Compound	Symmetry	Case	Method	Remark	Result
GaInO₄Zn	No. 10	fluorine at an interstitial site adjacent to tungsten on the indium site (Fᵢ–W_In), Ga and Zn ordered in rows, charge +1, spin 1/2, on the In site with 6 O at a mean 2.19 Å, about Cs symmetry, nucleus: W with 6 O at 1.74 to 2.08 Å, part of the defect and with the most spin	r2SCAN on HSE06 geometries	transition-metal guests' couplings missed their lab check; sensitive to the k-mesh; the orbital term is left out, and may be large; the isotropic part lacks core polarization; in a test radical the isotropic part was over 25% off the all-electron value	axial ¹⁸³W hyperfine coupling b (A∥ = a + 2b) -29.0 MHz
amorphous 2:3:1 indium-gallium-zinc oxide	-	O atom (neighbours In at 2.05 Å (which has 4 O), In at 2.08 Å (5 O), In at 2.11 Å (5 O)), defect-free, melt-quenched sample 7, broadened by 1 eV, energy scale aligned to the experimental peak of ZnO	r2SCAN with a full core hole	such values missed their lab check; a learned potential made the glass	onset of the O K-edge absorption (where the cross-section reaches 0.25 Mb) 531.30 eV; centroid of the O K-edge absorption (over 528 to 548 eV) 538.30 eV; peak energy of the O K-edge absorption (1st of 3 peaks) 532.7 eV; peak energy of the O K-edge absorption (2nd of 3 peaks) 536.8 eV; peak energy of the O K-edge absorption (3rd of 3 peaks) 538.5 eV
the aqueous reaction NH2OH + SiH4 → SiH3(ONH2) + H2	-	undissociated molecules at 1 mol/L in pure water, no explicit solvent	ωB97M-V/C-PCM//B3LYP-D4	checked against only a few measurements	Gibbs energy of reaction at 25 °C -50.1 kJ/mol
oxidation of the Si–Ge bond in the SiGe cluster model Si(OH)₃-Ge(SiH₃)₃ by H₂O₂ in aqueous solution	-	stepwise oxidation mechanism, 3 additional explicit waters, etchant concentration 1 mol/L	ωB97M-V/SMD//B3LYP-D4	this method missed its lab check; the change with temperature is unreliable; ωB97M-V's barriers for Ge and SiGe are far above those from measured etch rates	Gibbs energy barrier at 80 °C (largest rise from the reactants or any minimum reached first) 98.1 kJ/mol; log10 of the Eyring rate per bond in s⁻¹ (80 °C, 1 mol/L of etchant) -1.6
a-InGaO (In:Ga = 1:2)	-	O atom (bonded to 2 In and 1 Ga; to 1 In and 2 Ga without the defect; 3.30 Å from the defect) at an O vacancy with one H 4.3 Å away (charge +1; as H on metal; the missing O was bonded to 1 In and 2 Ga; the metals nearest to the vacant site are Ga at 1.9 Å, In at 2.0 Å, Ga at 2.3 Å, In at 2.9 Å and Ga at 3.5 Å)	LAK on r2SCAN geometries	such values missed their lab check; a learned potential made the glass	quadrupole coupling C_Q of ¹⁷O 5.06 MHz
the gas-phase dissociative electron attachment e⁻ + LaCp2(SiH3) → LaCp2 + SiH3⁻	-	-	PBE0-D3(BJ)//ωB97X-D3(BJ)	not checked against measurements	thermochemical threshold energy at 0 K 1.22 eV
Si₀.₅Ge₀.₅(100)-p(2×2) (clean, asymmetric-dimer model)	-	O atom (bonded to O, and to Si of the surface) of intact adsorbed O2, surface coverage 0.82 nm⁻²	HSE06 ΔSCF on r2SCAN+rVV10 geometries	not checked against measurements; one random arrangement of the alloy; at best metastable, as a reacted form is lower; less sure, as electrons probably drifted into a level that the hole pulls down	core-level O 1s binding-energy shift (relative to O bonded to 2 H in gaseous H2O) -3.53 eV
α-cristobalite SiO₂(101) surface with 4.9 single silanol groups per nm²	-	band of the O-H stretch of OH bonded to Hf and Si (one mode per cell) at the reacting site after the step O-H* + Hf(NEt2)4 → O-Hf(NEt2)3* + HNEt2, computational cell 1.6 nm² in area	GGA-PBEsol	the product may have lower forms	mean length of the stretching bonds 0.979 Å
amorphous 4:1:1 indium-gallium-zinc oxide	-	Ga atom (bonded to 5 O; 3.56 Å from the defect) at interstitial H (charge -1; as a hydroxyl; nearest metals In at 2.6 Å, In at 2.7 Å, In at 2.7 Å, In at 2.7 Å and In at 2.7 Å)	r²SCAN	not checked against measurements; a learned potential made the glass; the structure isn't a minimum in HSE06; it may ionize in a larger cell; metals trap two of the electrons, and in HSE06 such forms are almost never as stable as charge +1; without the cell's charged background, about 0.2 eV higher per unit of positive charge; with the core hole its sign may differ	initial-state Ga 1s binding-energy shift (relative to its element's mean in the defect-free film) 0.01 eV; initial-state Ga 1s binding-energy shift (relative to the same atom without the defect) 0.02 eV
wurtzite ZnO doped with La (4.17% of cation sites), charge-compensated by cation vacancies (2.08% of cation sites)	-	zero pressure, single Zn₄₅La₂O₄₈ SQS realization, lowest switching path found with all atoms free to move independently, 48 f.u.	r2SCAN+rVV10	-	volume per cation site (at the transition state) 24.24 Å³; c/a ratio (at the transition state) 1.617; computed band gap (at the transition state) 1.43 eV
monoclinic O₂Zr	No. 14	hydrogen at an interstitial site adjacent to niobium on the zirconium site (Hᵢ–Nb_Zr), defect charge +1, C1 point symmetry	RPBE at r2SCAN's lattice	-	bond length H-O (at the defect) 0.985 Å; distance H···O (to the nearest acceptor that the defect's H faces) 1.952 Å
hydroxylated α-Al2O3(0001), with 15.3 bridging OH per nm²	-	reaction O-H* + (O)2GaMe* → (O)3Ga* + CH4 (later ligand exchange; following O-H* + GaMe3 → O-GaMe2* + CH4 and then O-H* + O-GaMe2* → (O)2GaMe* + CH4; the grafted Ga is bonded to two O and one OH of the surface), 1.37 nm² cell	RPBE//r2SCAN+rVV10	not checked against measurements	reaction energy (to the separated products) 0.21 eV; reaction energy (to the adsorbed products, before desorption) 0.31 eV; desorption energy of the gaseous product -0.10 eV